Computed values

According to HSE, CuAgB2Se4 (I-4) (+1.5% biaxial strain in the (001) plane, other dimensions held) has a computed direct gap Eg,dir of 2.700 eV, an energy relative to the unstrained structure of 4.674 meV/atom and an average of the two in-plane principal stresses (tension taken as positive) of 2.698 GPa.
According to HSE06+D3, CB4Cl6O (R3m) ([0001], [11-20] shear strain component = +1.5%) has a computed direct gap Eg,dir of 5.471 eV, an energy relative to the unstrained structure of 0.035 meV/atom and a shear stress of 0.036 GPa.
According to r2SCANh, CuMn2InS4 (I-42m) has a computed direct gap Eg,dir of 2.240 eV and a highest spin moment of any atom of 4.396 Bohr magnetons.
At the N12-SX level, Ga4Al2As3Sb3 (P3m1) (-1.5% (0001) biaxial strain) shows a computed direct gap Eg,dir of 0.517 eV.
According to rev-vdW-DF2, CF5NS2 (P-1) (P = 1.5 GPa) has a computed direct gap Eg,dir of 2.860 eV.
According to LDA, ordered GaTe0.5S0.5 (P-3m1) (remark: doubtful: the gap is so narrow that the bands may be crossed or inverted) has a computed direct gap Eg,dir of 0.018 eV.
At the LDA level, C10H10Br4N2Zn (P21/c) (in the C10H10Cl4N2Zn lattice) shows a computed direct gap Eg,dir of 1.675 eV.
At the GGA-PBEsol level, Y2SSe2 (C2/m) shows a computed direct gap Eg,dir of 1.628 eV.
At the r2SCANh level, ordered Hg0.75Zn0.25S0.25Te0.75 (R3m) shows a computed direct gap Eg,dir of 0.536 eV.
According to DD-PBE0, KTlO (C2/m) (-3.6% uniaxial strain along [010], other dimensions held) has a computed direct gap Eg,dir of 2.808 eV.
At the GW (G0W0 from PBEsol) level, RuO4 (C2/c) shows a computed direct gap Eg,dir of 4.844 eV.
At the MVS level, Sn3Si2GeN8 (Cm) (at 10 GPa) shows a computed direct gap Eg,dir of 2.237 eV.
At the B3LYP level, Cs2Sb2TeSe3 (P1) shows a computed direct gap Eg,dir of 2.549 eV.
At the r²SCAN level, ordered SnPbS0.5Se0.5Te (R3m) shows a computed direct gap Eg,dir of 0.225 eV.
At the r2SCAN+D3(BJ) level, Ti2SnPtS8 (P2/m) (-0.5% (001) biaxial strain) shows a computed direct gap Eg,dir of 0.784 eV.
According to HSE, BeOsSi (I4mm) has a computed direct gap Eg,dir of 2.408 eV and a hole effective mass mh* harmonically averaged over directions of 0.293 m_0.
When BaF2 (fluorite, Fm-3m) at ambient pressure is measured, the smallest direct gap is 11.0 eV (single crystal, Γ15-Γ1 interband transition, above exciton peak, reflection spectra). At the GGA-PBEsol level, BaF2 (P63/mmc) (at 16 GPa) shows a computed direct gap Eg,dir of 5.886 eV.
At the DSH level, ordered Ba2.5Sr0.5Ti2O7 (Amm2) (+1% uniaxial deformation along [001]) shows a computed direct gap Eg,dir of 4.448 eV.
At the HSE level, Ag3ScGa2Se6 (I-4) shows a computed direct gap Eg,dir of 2.076 eV.
According to MVS, Sn2Sb2Te5 (P-3m1) has a computed direct gap Eg,dir of 0.437 eV.
At the HSE06+D3(BJ) level, GaAlS3 (Cmc21) shows a computed direct gap Eg,dir of 3.678 eV and a median photon energy of the optical transitions of 7.574 eV.
At the GW (G0W0 from r2SCAN) level, Ga7P4As3 (R3m) shows a computed direct gap Eg,dir of 1.911 eV.
According to rVV10, C8H32N4O16P4 (I-4) (P = 4 GPa) has a computed direct gap Eg,dir of 5.471 eV.
According to HSE, MgPb4S3Se2 (I4/mmm) has a computed direct gap Eg,dir of 1.429 eV.
At the GGA-PBEsol level, ordered BeSn0.5Si0.5P0.5As1.5 (P1) shows a computed direct gap Eg,dir of 0.962 eV.
According to LDA, C4H5NO4Se (P-1) (+1.6% uniaxial strain along [010]) has a computed direct gap Eg,dir of 2.510 eV.
According to HSE, In2Ga5As5Sb2 (R3m) (P = 2 GPa) has a computed direct gap Eg,dir of 0.315 eV.
According to HSE06@PBE, MgSn3O4 (P4mm) has a computed direct gap Eg,dir of 2.432 eV.
According to MGGAC, GaAl2As3 (P3m1) ((0001) biaxial strain, ε∥ = +3.6%, ε⊥ = 0) has a computed direct gap Eg,dir of 1.849 eV.
According to DD-RSH-CAM, AlHf2NbO8 (I-4m2) (-1.6% biaxial strain in the (001) plane) has a computed direct gap Eg,dir of 5.194 eV and a median photon energy of the optical transitions of 11.39 eV.
At the HSE06+D3(BJ) level, CAl4Cl6O (R3m) shows a computed direct gap Eg,dir of 3.346 eV.
According to PBEsol+D3(BJ), C16H10HgN4O2 (P-1) (P = 4 GPa) has a computed direct gap Eg,dir of 1.435 eV.